First-principles data

PET-OMat-S (machine-learned potential) gives monoclinic Hf<sub>3</sub>W<sub>3</sub>Mo<sub>2</sub>N<sub>8</sub> in Pm, No. 6 a bulk modulus of 318 GPa.
PET-OMAD-S+D3(BJ) (machine-learned potential) gives tetragonal Cs<sub>2</sub>Pb<sub>2</sub>BrCl<sub>5</sub> in I4/mmm, No. 139 a bulk modulus of 26 GPa.
PET-OMat-S (machine-learned potential) predicts that WMoSi4 in Cmmm has a bulk modulus of 209 GPa.
PET-OMat-S (machine-learned potential) predicts that Ni3Cu2Al5 in P4/mmm has a bulk modulus of 141 GPa.
PET-OMat-S (machine-learned potential) gives monoclinic HfZrNiP in P2<sub>1</sub>/m, No. 11 a bulk modulus of 156 GPa.
DFT-PBEsol predicts that In3Al2P5 in R3m has a bulk modulus of 74 GPa.
DFT-PBE predicts that orthorhombic CsKTe<sub>3</sub> in Cmc2<sub>1</sub>, No. 36 has a bulk modulus of 11 GPa.
PET-OMat-S (machine-learned potential) gives rhombohedral Fe<sub>2</sub>Co<sub>3</sub>PtNi<sub>2</sub> in R3m, No. 160 a bulk modulus of 178 GPa.
Measurements on CdSnO3 (phase not stated) find a bulk modulus of 185 GPa. MACE-MPA-0 (machine-learned potential) gives rhombohedral cadmium metastannate (CdSnO<sub>3</sub>) in R32, No. 155 a bulk modulus of 138 GPa.
PET-OMat-S (machine-learned potential) gives GeCSi10 in Cm a bulk modulus of 90 GPa.
DFT (LDA) gives In2AlGaSb4 in Pm a bulk modulus of 49 GPa.
MACE-MPA-0 (machine-learned potential) gives InGa2Bi3 in P3m1 a bulk modulus of 37 GPa.